First-principles data

film of aluminum(110) on barium hexafluorosilicate (112̄0) by r2SCAN+rVV10 => minimum interfacial distance 2.25 Å, interfacial dipole shift 0.793 eV
film of hafnium carbide (100) on Si₃Ge(112) [diamond structure (110)] by r2SCAN+rVV10 => minimum interfacial distance 1.88 Å, interfacial dipole shift -0.343 eV
film of PrMg(100) on calcium sulfide (100) by r2SCAN+rVV10 => minimum interfacial distance 2.89 Å, interfacial dipole shift 0.348 eV
film of Nb₂Se(100) on cubic copper(I) iodide (110) by r2SCAN+rVV10 => minimum interfacial distance 2.60 Å, interfacial dipole shift -0.648 eV
film of hafnium ditelluride (0001) on aluminum arsenide (111)B, lattice match 3 by r2SCAN+rVV10 => minimum interfacial distance 3.06 Å, interfacial dipole shift -0.249 eV
film of hexagonal cobalt(101̄0) on lead fluorobromide (001), lattice match 2 by r2SCAN+rVV10 => minimum interfacial distance 2.44 Å, interfacial dipole shift -0.750 eV
Fm-3m TiN(100) on P4/nmm NdOCl(001) by r2SCAN+rVV10 => minimum interfacial distance 3.07 Å, interfacial dipole shift -0.0200 eV
Pm-3m YPt3(100) on Fm-3m LiI(100), fit 2 by r2SCAN+rVV10 => minimum interfacial distance 2.68 Å, interfacial dipole shift 1.81 eV
film of palladium silicide (101̄0) on CuBS₂(110) by r2SCAN+rVV10 => minimum interfacial distance 2.15 Å, interfacial dipole shift -0.0767 eV
film of tantalum disilicide (0001) on gold(I) iodide (001) by r2SCAN+rVV10 => minimum interfacial distance 2.78 Å, interfacial dipole shift -0.173 eV
film of LaGa₂(0001) on strontium fluoride (111) by r2SCAN+rVV10 => minimum interfacial distance 2.53 Å, interfacial dipole shift 1.80 eV
film of HfW₂(110) on aluminum antimonide (110) by r2SCAN+rVV10 => minimum interfacial distance 2.65 Å, interfacial dipole shift -0.0496 eV
Fm-3m ScSb(100) on P42/mnm ZnSb2O6(100) by r2SCAN+rVV10 => minimum interfacial distance 1.82 Å, interfacial dipole shift -1.97 eV
film of TaRu(111) on aluminum nitride (101̄0), lattice match 2 by r2SCAN+rVV10 => minimum interfacial distance 1.99 Å, interfacial dipole shift -0.343 eV
film of CaAg(010) on boron phosphide (110) by r2SCAN+rVV10 => minimum interfacial distance 2.67 Å, interfacial dipole shift -2.33 eV
film of silicon disulfide (010) on copper niobium sulfide (100) by r2SCAN+rVV10 => minimum interfacial distance 2.35 Å
I4/m Ta4N5(001) on Ia-3 Sc2O3(100) by r2SCAN+rVV10 => minimum interfacial distance 2.02 Å, interfacial dipole shift 1.35 eV
I-42d CaGeN2(001) on Fd-3m Si(100) by r2SCAN+rVV10 => minimum interfacial distance 1.71 Å
film of lanthanum bismuthide (100) on lithium antimonide (100) by r2SCAN+rVV10 => minimum interfacial distance 3.12 Å, interfacial dipole shift 0.868 eV
film of silver(111) on copper aluminum disulfide (110) by r2SCAN+rVV10 => minimum interfacial distance 2.59 Å, interfacial dipole shift -0.470 eV